Calculated properties

| Crystal | Space group | System | Method | Remark | Electron band mass [m_0] | experiment |
|---|---|---|---|---|---|---|
| ordered Ti0.5Zr0.5O2 | #166 | under an applied pressure of 5 GPa | DFT (PBEsol) | - | 1.50 | - |
| ScGe2SbTe5 | #156 | +0.5% uniaxial strain parallel to [11-20] | DFT-LDA | - | 0.21 | - |
| AlB4N5 | #42 | - | PBE+D3(BJ) | - | 0.79 | - |
| cubic perovskite barium titanium oxide | - | under an applied pressure of 4 GPa | DFT (PBE) | doubtful: the differences between the cells may be largely numerical noise or rounding | 0.58 | BaTiO3 (P4mm): electron mass 6.5 m_e (n-type) |
| CdGeBr6 | #146 | - | DFT-LDA | - | 0.36 | - |
| MgZn6O7 | Imm2 | +3% biaxial strain in the (001) plane, other dimensions held | r2SCAN+D4 | - | 0.20 | - |
| Lu2BiAlO6 | #87 | - | TPSS | - | 0.49 | - |
| ordered AlIn0.5Ga0.5O3 | #146 | in the Sc2InGaO6 lattice | DFT (PBEsol) | - | 0.21 | - |
| PbAl2TiO6 | #123 | in the PbAl2HfO6 lattice | DFT-LDA | doubtful | 1.12 | - |
| sillimanite (Al2SiO5) | Pnma | +3% biaxial strain in the (100) plane, other dimensions held | DFT (PBEsol) | - | 0.40 | - |
| Ba2TiMnO6 | #225 | - | PBEsol+U | not the ground state; doubtful | 0.28 | - |
| GeSn3S7Se | P3m1 | - | PBE+D3(BJ) | - | 0.40 | - |
| ordered Sc0.25Ga0.5Al0.25N | #6 | - | DFT-LDA | - | 0.24 | - |
| BiSi2NbO8 | I-4m2 | +1.5% uniaxial strain along [001] | DFT (PBEsol) | - | 1.27 | - |
| Ga2ScN3 | P63mc | - | DFT-LDA | - | 0.21 | - |
| Ga2AlAsSb2 | #44 | - | r2SCAN meta-GGA | - | 0.05 | - |